Calculated properties

RuNi3Si8 (space group P4/mmm) by LDA (remark: doubtful) -> DOS within ~0.4 eV of E_F 0.251 states/eV per atom
Ti2NbW3Al10 (space group P4mm), +3% biaxial strain in the (110) plane by LDA -> DOS within ~0.4 eV of E_F 0.529 states/eV per atom, elastic strain energy 28.05 meV atom⁻¹, average in-plane stress (tensile positive) 9.560 GPa
SnIn (space group C2/m) by vdW-DF2 (remark: doubtful: the k-mesh, or the interpolation on it, may be too coarse) -> DOS within ~0.4 eV of E_F 0.581 states/eV per atom
ordered CoS0.5Se0.5 (space group P3m1) by LDA -> DOS within ~0.4 eV of E_F 0.948 states/eV per atom
NbReS2Te2 (space group Pmn21), -1.2% biaxial strain in the (001) plane by r2SCAN+rVV10 -> DOS within ~0.4 eV of E_F 0.301 states/eV per atom
Zr3Si3P8 (space group P-6), at 15 GPa by PBEsol -> DOS within ~0.4 eV of E_F 0.441 states/eV per atom
RhCo6 (space group Cmcm) by vdW-DF-cx -> DOS within ~0.4 eV of E_F 1.251 states/eV per atom, spin polarisation in the vicinity of the Fermi level -47.60 %, maximum spin magnetic moment on a single atom 1.712 μB
Fe5Pt2Ni4Ag (space group Pmm2), +1.5% shear strain between [010] and [001] by PBEsol -> DOS within ~0.4 eV of E_F 0.862 states/eV per atom, spin polarisation in the vicinity of the Fermi level -46.54 %, maximum spin magnetic moment on a single atom 2.800 μB, elastic strain energy 1.202 meV atom⁻¹, σ_shear 2.067 GPa